compound & system & functional & remark & result \\
\hline
bare monoclinic HfO2(-111) & C atom (bonded to 3 H and N; C-N 1.45 Å; one of 7 alike) of intact adsorbed Hf(NMe2)4, coverage 0.76 per nm² & r2SCAN+rVV10 & - & length of the shortest carbon–hydrogen bond 1.09 Å; longest C-H bond distance 1.10 Å; height relative to the topmost heavy atom of the surface before adsorption 4.1 Å \\
CH$_3$-functionalized a-SiO$_2$ with 4.1 Si-CH$_3$ sites per nm² & C atom (in C4H10Al; bonded to 2 H, C and Al; one of 2 alike) of reacted AlEt3 (split into C4H10Al (on O) and C2H5 (on Si)), surface concentration Γ = 0.69 nm⁻² & r2SCAN+rVV10 & one small patch, and a learned potential made the glass; other products may be lower & length of the shortest carbon–hydrogen bond 1.09 Å; longest C-H bond distance 1.10 Å; bonded C–C distance 1.54 Å; length of the C–Al bond 1.96 Å; height relative to the topmost heavy atom of the surface before adsorption 1.9 Å \\
clean Ru(0001) & C atom (in C8H24N4Ta; bonded to 3 H and N; one of 8 alike) of the adsorbed product of the step Ta(NMe2)5 → Ta(NMe2)4* + NMe2*, surface concentration Γ = 0.99 nm⁻² & r2SCAN+rVV10 & the product may have lower forms & length of the shortest carbon–hydrogen bond 1.09 Å; longest C-H bond distance 1.10 Å; length of the C–N bond 1.47 Å; height relative to the topmost heavy atom of the surface before adsorption 2.9 Å \\